compound & symmetry & system & functional & remark & substitution energy [eV] \\
\hline
Bi$_{3}$Se$_{4}$ & R-3m & bismuth-site antimony (site 1 of 2), 1 in 12 & PBE+D3 & doubtful: it includes the strain energy of another functional's geometry & 0.36 \\
GeSc$_{2}$Sb$_{2}$Te$_{7}$ & P3m1 & tellurium-site iodine (site 3 of 7), 1 in 21 & rVV10 & - & -0.35 \\
3R-copper indium oxide & - & indium-site germanium, 1 in 7 & PBE & - & 0.74 \\
CuZnAl$_{4}$ & I422 & copper-site cadmium, 1 in 4 & RPBE & doubtful: it includes the strain energy of another functional's geometry & 1.44 \\
MgZnSe2 & R-3m & Ga substituting for Zn, 1 in 7 & SevenNet-l3i5 (machine-learned potential) & - & 0.18 \\
HfZrTiN$_{3}$ & P3m1 & nitrogen-site oxygen (next to 3 Hf and 3 Zr), 1 in 12 & MACE-MPA-0 (machine-learned potential) & - & -1.45 \\
Al4Te2SeS & P3m1 & Ge substituting for Al (site 2 of 4), 1 in 16 & PBEsol+D3 & doubtful: it includes the strain energy of another functional's geometry & 1.50 \\
Fe3Si & Fm-3m & Ge substituting for Si, 1 in 8 & PET-OMat-S (machine-learned potential) & - & 0.90 \\
Mo2SSe2Te & P3m1 & Br substituting for Se (site 1 of 2), 1 in 8 & PET-OMat-S (machine-learned potential) & doubtful: it includes the strain energy of another functional's geometry & 0.62 \\
Ge$_{5}$Si & P3m1 & silicon-site boron (site 2 of 2), 1 in 6 & SevenNet-0 (machine-learned potential) & - & 1.26 \\
titanium(IV) oxide (anatase) & - & oxygen-site nitrogen, under +2.4% of biaxial strain in the (001) plane, 1 in 20 & SevenNet-0 (machine-learned potential) & - & 4.15 \\
vysotskite (palladium monosulfide) & - & sulfur-site selenium, 1 in 16 & SCAN & doubtful: it includes the strain energy of another functional's geometry & 0.30 \\
rock-salt LiCl & Fm-3m & Pb substituting for Li, 1 in 16 & LDA & doubtful: it includes the strain energy of another functional's geometry & 5.52 \\
manganese monoselenide & C2/m & selenium-site antimony, under +2% of biaxial strain in the (11-20) plane, 1 in 18 & MACE-MPA-0 (machine-learned potential) & - & 1.28 \\
Ga8Se5S3 & P3m1 & Si substituting for Ga (site 7 of 8), 1 in 24 & PET-OMat-S+D3(BJ) (machine-learned potential) & - & 1.10 \\
Al2AsSb & P3m1 & Ge substituting for Sb, 1 in 9 & PET-OMAD-S+D3(BJ) (machine-learned potential) & - & 0.57 \\
ordered In$_{0.5}$Al$_{0.5}$Sb & P3m1 & antimony-site selenium (site 3 of 6), 1 in 18 & LDA & doubtful: it includes the strain energy of another functional's geometry & -0.18 \\
NbMo$_{3}$N$_{4}$ & P-6m2 & niobium-site zirconium, 1 in 4 & RPBE & doubtful: it includes the strain energy of another functional's geometry & -0.25 \\
diamond-cubic Ge & Fd-3m & Sb substituting for Ge, 1 in 32 & revPBE & doubtful: it includes the strain energy of another functional's geometry & 0.73 \\
In3GaSe4 & P3m1 & Te substituting for Se (site 4 of 4), 1 in 16 & PBE+D4 & - & 0.56 \\
Cd$_{3}$S$_{2}$Se & P-3m1 & sulfur-site nitrogen, 1 in 8 & LDA & doubtful: it includes the strain energy of another functional's geometry & 3.38 \\
Ta$_{2}$NbN$_{3}$ & P3 & niobium-site lead (3-fold site), 1 in 6 & r2SCAN & doubtful: it includes the strain energy of another functional's geometry & 5.76 \\
ordered Mg$_{0.5}$Zn$_{0.5}$O & P-6m2 & oxygen-site fluorine (next to 3 Mg and 2 Zn), 1 in 16 & PBEsol & - & 0.47 \\
InLiO & P4/mmm & oxygen-site nitrogen, 1 in 8 & vdW-DF-cx & - & 4.10 \\
α′-Ag$_{3}$In & - & silver-site cadmium, 1 in 24 & LDA & doubtful: it includes the strain energy of another functional's geometry & 0.01 \\
PbHfO3 & Pbam & Sb substituting for Pb (4-fold site), 1 in 8 & PBEsol & - & 1.92 \\
La$_{2}$Sb & I4/mmm & antimony-site tin, 1 in 10 & PET-OMAD-S (machine-learned potential) & - & 0.75 \\
HfWN$_{2}$ & P-6m2 & nitrogen-site oxygen, 1 in 18 & PBE & - & -0.43 \\
PdNiSi$_{2}$ & Pmn2$_{1}$ & palladium-site iron, 1 in 8 & PBEsol & - & -0.23 \\
ordered In$_{0.75}$Ga$_{0.25}$Te & I-42m & gallium-site iron, 1 in 4 & PBEsol & - & 1.40 \\
ordered Ge$_{0.5}$Si$_{2.5}$N$_{4}$ & Pm & silicon-site indium (site 5 of 5), 1 in 15 & PBE & doubtful & 5.51 \\
famatinite-type Cu$_{3}$AsSe$_{4}$ & - & arsenic-site tungsten, 1 in 4 & PBE & - & 0.16 \\